Calculations on CuIr3La2Sb4 (space group P-4m2) with DFT-r2SCAN yield an interband part of Im ε(ω) at a photon energy of 3 eV of 11 and an interband part of Im ε(ω) at a photon energy of 5 eV of 8.4.

With DFT-r2SCAN, we obtain for Al3La5 (space group I4/mcm) a resistivity × MFP, worst axis of 31.7 ×10⁻¹⁶ Ω m² and a degree of spin polarization of the current of 9 %.

With DFT-r2SCAN, we obtain for Rh3NiNa3O8 (space group R-3m) a Curie temperature TC of 205 K, a mean-field ordering temperature of 308 K, an asymptotic Curie temperature of -61 K and a spin-wave bandwidth of 357 meV.

Calculations on Mo4EuK5O16 (space group P2/m) with DFT-r2SCAN yield a NV (300 K) of 3.8e+20 cm^-3, a valence-band separation Ev1 − Ev2 within the VBM spin channel of 0.03 eV and a magnitude of the VBM offset between spin channels of 0.14 eV.